Calculated properties

initially bare monoclinic WO3(001), after adsorbing 5.5 HBr per nm², 1.08 nm² cell by r²SCAN+rVV10 → number of broken back bonds in the cell 0